crystal  case  theory  remark  C-O distance in the transition state (breaking bond) [Å]  magnitude of the transition state's imaginary frequency (rigid slab) [cm-1]  net Bader charge on the adsorbate in the transition state [e]  zero-point correction to the forward barrier [eV]
CO* → C* + O* on CO-precovered Ru(10-15) (8.9 CO/nm²)  cell cross-section 1.35 nm^2  rev-vdW-DF2  the layer rearranges into a higher form than its reference, and a lower one may exist; the search may have missed a lower arrangement of the layer  2.00  313  -1.14  -0.04